We ran DFT-PBEsol on the (110) face of Nb$_{3}$SiN (space group Cmcm) (d$_{slab}$ = 9.4 Å) and found that its density of states N(E) averaged over approximately E$_{F}$ ± 0.2 eV is 0.624 states/eV per atom.
We ran optB88-vdW on Nb$_{Hf}$[0] (site 1 of 3) in Hf$_{3}$NbC$_{2}$Si$_{2}$ (space group P3m1) (32 atoms per supercell) and found that its density of states N(E) averaged over approximately E$_{F}$ ± 0.4 eV is 0.398 states/eV per atom.
We ran DFT-PBEsol on a neutral Zn vacancy in CaZnTeO5 (space group C2/c) (32-atom cell) and found that its net spin magnetization integrated over the cell is 2 μ_B and its maximum local spin moment is 0.247 μ_B.
When a neutral P vacancy (site 1 of 2) in In2PSb (space group P1) (36-atom cell) is calculated with DFT-HSE06, the calculated largest energy gap near the Fermi level is 0.562 eV.
When a neutral Se vacancy (site 1 of 7) in Cd8SSe7 (space group P3m1) (48-atom cell) is calculated with DFT-r2SCAN, the average nearest-neighbor outward relaxation at the defect site is -0.495 Å and the maximum host-atom displacement is 0.823 Å.
We ran DFT-r2SCAN on the (11$\bar{2}$0) face of RhPtCu$_{2}$ (space group R3m) (d$_{slab}$ = 8.0 Å) and found that its mean NN distance is 2.534 Å, its extent of the slab's atomic coordinates along the surface normal is 6.673 Å and its min. internuclear distance is 2.489 Å.
We ran DFT-PBEsol on the (110) face of NbPdZn$_{2}$ (space group P4/mmm) (d$_{slab}$ = 8.1 Å) and found that its calculated energy gap is 0.00 eV.
When H$_{3}$InNF$_{3}$ (space group Aem2) is calculated with DFT-PBEsol, the calculated energy gap is 4.30 eV.
When Hf substituting for Ta (14-fold site) in Ta8V (space group I4/mmm) (1 in 24) is calculated with DFT-HSE06, the density of states N(E) averaged over approximately E$_{F}$ ± 0.4 eV is 1.174 states/eV per atom.
We ran vdW-DF on Va$_{S}$[0] in CuBiSF$_{2}$ (space group Cmcm) (30 atoms per supercell) and found that its calculated largest energy gap near the Fermi level is 1.739 eV and its calculated energy of the lowest unoccupied state relative to the highest occupied state is 1.739 eV.
We ran optB88-vdW on a (11-20) film of CaNbB4 (about 8 Å thick) and found that its work function is 3.77 eV.
When a sheet of HfZr4Se10 (space group C2/m) (1 layer) is calculated with rVV10, the E$_{form}$ is -1.20 eV/atom.
When Ca$_{4}$Ag$_{4}$BiSb$_{3}$ (space group Pm) is calculated with DFT-HSE06, the conduction-band effective mass is 0.46 m_0.
We ran r2SCAN+D3(BJ)-ATM on Ti$_{V}$ in VRuRhZn (space group F$\bar{4}$3m) (site fraction 1/8) and found that its energy of substitution is -1.10 eV.
We ran DFT-r2SCAN on Ti$_{2}$In$_{2}$P (space group R$\bar{3}$m) and found that its density of states N(E) averaged over approximately E$_{F}$ ± 0.4 eV is 0.648 states/eV per atom.
When the (010) surface of CdZn4S3Te2 (space group Imm2) (8.1 Å film) is calculated with DFT-HSE06, the calculated energy gap is 1.83 eV.